Cu1 Ga2 P3 Sr2 in P6̄m2 | r2SCAN | ρ_calc 4.47 g/cc | ΔE vs. competing phases 18 meV per atom | cohesive energy 3.76 eV atom⁻¹
Ba2 Fe1 S4 in P1̄ | r2SCAN+rVV10 | ρ_calc 4.09 g/cc | ΔE vs. competing phases -19 meV per atom | cohesive energy 4.77 eV atom⁻¹
Br1 Cu16 P1 Se23 Sn8 Te7 Zn8 in Cm | HSEsol | ρ_calc 5.76 g/cc | ΔE vs. competing phases 35 meV per atom
Al1 Ga1 Li2 N4 Sr2 in P1̄ | r2SCAN | ρ_calc 4.41 g/cc | ΔE vs. competing phases 37 meV per atom | cohesive energy 4.13 eV atom⁻¹
Be1 Nb1 Ru1 in Pmma | r2SCAN | ρ_calc 8.65 g/cc | ΔE vs. competing phases 19 meV per atom | cohesive energy 5.97 eV atom⁻¹ | electronic DOS g(EF) 0.29 per eV per atom
Al5 Co6 Mn1 in P3̄m1 | r2SCAN | ρ_calc 6.60 g/cc | cohesive energy 4.60 eV atom⁻¹ | electronic DOS g(EF) 0.425 per eV per atom
MnRh2ZnSb in P4/nmm | PBEsol | ρ_calc 9.53 g/cc | electronic DOS g(EF) 0.49 per eV per atom
Ge2 Mo1 in P4/nmm | r2SCAN | ρ_calc 8.42 g/cc | cohesive energy 4.54 eV atom⁻¹ | electronic DOS g(EF) 0.126 per eV per atom; vs measured: Ge2 Mo1 (β, MoSi2 type, I4/mmm): density = 8.91 g/cm³ (X-ray)
Cu5 Si1 Zn4 in I4/mmm | r2SCAN | ρ_calc 7.97 g/cc | ΔE vs. competing phases 65 meV per atom | cohesive energy 3.04 eV atom⁻¹ | electronic DOS g(EF) 0.23 per eV per atom
FeRh in P4/nmm | r2SCAN | ρ_calc 9.94 g/cc | cohesive energy 5.15 eV atom⁻¹ | electronic DOS g(EF) 0.545 per eV per atom
As1 Ba8 Bi3 Se2 in C2 | r2SCAN | ρ_calc 5.84 g/cc | ΔE vs. competing phases 8 meV per atom | cohesive energy 3.77 eV atom⁻¹
Hf3 O16 Si4 Sn1 in P4̄m2 | r2SCAN | ρ_calc 6.59 g/cc | cohesive energy 6.77 eV atom⁻¹
Zr2Ni3Ga in P63/mmc | PBEsol | ρ_calc 8.38 g/cc | ΔE vs. competing phases 42 meV per atom | electronic DOS g(EF) 0.80 per eV per atom
LiAl2SbTe2 in I-4m2 | r2SCAN+D4 | ρ_calc 4.12 g/cc | ΔE vs. competing phases 18 meV per atom
Cu4 Sn4 Ti3 in P4̄2m | r2SCAN | ρ_calc 6.80 g/cc | ΔE vs. competing phases 37 meV per atom | cohesive energy 4.02 eV atom⁻¹
Ba1 P2 Ru2 in I4/mmm | r2SCAN | ρ_calc 6.69 g/cc | ΔE vs. competing phases -240 meV per atom | cohesive energy 5.36 eV atom⁻¹ | electronic DOS g(EF) 0.32 per eV per atom